{"formula": "CoPdSi2", "sg": "P21", "case": "(100) surface, 13.8 Å film", "xc": "r2SCAN", "work function [eV]": 4.71}
{"formula": "Li2AgAl(110) slab", "sg": "F-43m", "case": "6.6 Å thick film", "xc": "PBEsol", "work function [eV]": 3.78}
{"formula": "GaAl2N3(11-20) slab", "sg": "P-3m1", "case": "4.4 Å thick film", "xc": "PBEsol", "work function [eV]": 4.50}
{"formula": "InSb (indium antimonide)", "case": "(110) slab, approximately 9 Å thick, with N on the outermost Sb sites", "xc": "r²SCAN+rVV10", "work function [eV]": 4.57}
{"formula": "B1 zirconium carbide(001) slab", "case": "9.3 Å thick film", "experimental value": "ZrC (Fm-3m): work function = 3.8 eV", "xc": "PBE", "work function [eV]": 3.94}
{"formula": "WMo2", "sg": "I4/mmm", "case": "(001) surface, 4.7 Å film", "xc": "PBE", "work function [eV]": 3.97}
{"formula": "Sc4COCl4", "case": "sheet", "xc": "r2SCAN", "work function [eV]": 4.29}
{"formula": "rock-salt SnSe", "sg": "Fm-3m", "case": "(110) surface, 6.3 Å film", "experimental value": "SnSe (Pnma): work function = 3.9 eV", "xc": "SCAN", "work function [eV]": 4.16}
{"formula": "L12 FePd3(111) slab", "case": "6.6 Å thick film", "xc": "PBEsol", "work function [eV]": 5.12}
{"formula": "NbCrC(100) slab", "sg": "P4/nmm", "case": "6.2 Å thick film", "xc": "PBEsol", "work function [eV]": 3.95}
{"formula": "hcp Fe", "sg": "P63/mmc", "case": "(0001) surface, 3.8 Å film", "experimental value": "Fe (Im-3m): work function = 4.4 eV (photoelectric)", "xc": "PBEsol", "remark": "doubtful", "work function [eV]": 5.16}
{"formula": "ZrCl", "sg": "R-3m", "case": "sheet, 1 layer", "xc": "LDA", "work function [eV]": 4.10}
{"formula": "PdAuSn8", "sg": "C222", "case": "(010) surface, 5.9 Å film", "xc": "PBEsol", "work function [eV]": 4.24}
{"formula": "YGaAl2N4", "sg": "C2/m", "case": "(010) surface, 4.6 Å film", "xc": "r2SCAN", "work function [eV]": 4.28}
{"formula": "PtHgPb4(100) slab", "sg": "I422", "case": "15.1 Å thick film", "xc": "PBE", "work function [eV]": 3.78}
{"formula": "InSbSe2Te", "case": "Sn substituting for Sb in a sheet, 14.3% Sn", "xc": "PBEsol", "remark": "doubtful", "work function [eV]": 5.13}
{"formula": "VFeB2(010) slab", "sg": "Amm2", "case": "6.0 Å thick film", "xc": "PBE", "work function [eV]": 4.45}
{"formula": "4H(b)-tantalum diselenide", "case": "atomically thin sheet, 3-layer stack", "xc": "LDA", "work function [eV]": 5.05}
{"formula": "3R-MoSSe", "sg": "R3m", "case": "atomically thin sheet, 4-layer stack", "xc": "r2SCAN", "remark": "doubtful", "work function [eV]": 5.95}
{"formula": "TiMo(010) slab", "sg": "Cmmm", "case": "9.2 Å thick film", "xc": "r2SCAN", "work function [eV]": 4.78}
{"formula": "C16 Al2Cu(101) slab", "case": "3.8 Å thick film", "xc": "vdW-DF-cx", "work function [eV]": 4.32}
{"formula": "orthorhombic manganese phosphide(001) slab", "sg": "Pnma", "case": "5.9 Å thick film", "xc": "PBE", "work function [eV]": 5.04}
{"formula": "ZrTiS2(110) slab", "sg": "P4mm", "case": "7.4 Å thick film", "xc": "RPBE", "work function [eV]": 2.98}
{"formula": "TiPdSi2(010) slab", "sg": "Pmc2_1", "case": "9.5 Å thick film", "xc": "revPBE", "work function [eV]": 4.58}